Computed values

[SCAN] ScNi2Pt3 (space group Cmmm) (remark: doubtful: it includes the strain energy of another functional's geometry): energy of mixing from ScNi5 and ScPt5 in the P6/mmm structure = -142.1 meV/atom